Calculated properties

Crystal & Space group & System & Functional & Computed bandgap energy [eV] \\
\hline
AgAuGa2S4 & P2221 & 2 + 2 superlattice & mTASK & 1.5 \\